First-principles data

a-InGaZnO (In:Ga:Zn = 2:3:1), Ga atom (bonded to 5 O; 3.59 Å from the defect) at an O vacancy holding one H (charge -1; as H on metal; the missing O was bonded to 1 In and 2 Ga; nearest metals Ga at 1.6 Å, Ga at 2.2 Å, In at 2.5 Å, Ga at 2.7 Å and Ga at 3.5 Å) / r²SCAN (remark: not checked against measurements; a learned potential made the glass; it may ionize in a larger cell; metals trap two of the electrons, and in HSE06 such forms are almost never as stable as charge +1; without the cell's charged background, about 0.2 eV higher per unit of positive charge; with the core hole its sign may differ) / initial-state Ga 1s binding-energy shift (relative to its element's mean in the defect-free film) -0.10 eV / initial-state Ga 1s binding-energy shift (relative to the same atom without the defect) -0.21 eV
amorphous InGaZnO4 quenched at 3 K/ps, Zn atom (bonded to 4 O; 3.21 Å from the defect) at interstitial H (charge -1; as H on metal; nearest metals Zn at 1.7 Å, In at 2.0 Å, Ga at 2.4 Å, Zn at 3.0 Å and Ga at 3.1 Å) / HSE06 on r2SCAN geometries (remark: such values missed their lab check; a learned potential made the glass; usually not the lowest form at this charge) / quadrupole coupling C_Q of ⁶⁷Zn 12.7 MHz
gas-phase reaction CH2C(NH2)NH2 → CH2CNH + NH3 / RPBE//PBE0-D3(BJ) (remark: not checked against measurements) / reaction enthalpy at 298 K 61.6 kJ/mol
amorphous SiO2 surface with an OH density of 4.1 nm⁻², 1,2-ethanedithiol adsorbed, 1.45 nm² cell, gas at 10 Pa / transition-state theory on HSE06-D3(BJ)//r2SCAN+rVV10 (remark: not checked against measurements; one patch of a glass that a learned potential made; the slab has a lower form) / log10 of the equilibrium fractional coverage by the intact molecule, ignoring reactions (250 °C) -3.4
gaseous IrF2(NH2), name: amidodifluoroiridium / ωB97M-V without VV10//ωB97X-D3(BJ) / dipole moment 4.00 D
surface reaction Ti(NH2)Cl4_ads → Ti(NH)Cl4_ads + H_ads on TiN(100), N/Ti termination / optB88-vdW//rev-vdW-DF2 (remark: this method puts whole depositions too far uphill) / reaction energy (each species adsorbed separately) 0.77 eV
gas-phase dissociative electron attachment e⁻ + GaH2Ph → GaH2⁻ + Ph / B2GP-PLYP-D3(BJ)//ωB97X-D3(BJ) (remark: not checked against measurements) / thermochemical threshold energy at 0 K 2.74 eV
a-InGaZnO (In:Ga:Zn = 2:1:1), Zn atom (bonded to 5 O at 2.00 to 2.21 Å), defect-free, quenched sample 6 / HSE06 on r2SCAN geometries (remark: such values missed their lab check; a learned potential made the glass; the sign means little, as η is near 1) / quadrupole coupling C_Q of ⁶⁷Zn -17.5 MHz
layer of H* adatoms on Si-terminated HfSi(210) (axis convention b < c < a), 1.07 nm² cell / optB88-vdW//rev-vdW-DF2 (remark: not checked against measurements; lies above a mixture of thinner and denser layers in rev-vdW-DF2) / mean formation energy per adsorbate (9.4 per nm², against H2(g)) -0.14 eV
an extra Mo atom in silicon-rich hydrogenated amorphous silicon nitride (SiN:H) with 13% H, charge +1, mean over cells / PBEsol on r2SCAN geometries (remark: not checked against measurements; the glass is a bond-switching model; an electronic state is unsure) / barrier to migrate 10 Å from its lowest site 3.40 eV
gaseous Mo(NMe2)4, name: tetrakis(dimethylamido)molybdenum / PBE0-D3(BJ)//ωB97X-D3(BJ) (remark: not checked against measurements; the ion is at best metastable) / adiabatic electron affinity -0.21 eV / anion vertical detachment energy 0.39 eV
GaF3(01-12) at its sixfold site, reaction Ga(CH3)2* + F* → Ga vacancy + GaF(CH3)2(g) at a top Ga atom (originally bonded to 6 F), 2.01 nm² cell / r2SCAN+rVV10 (remark: not checked against measurements; a state may be metastable) / desorption energy of the etch product 3.50 eV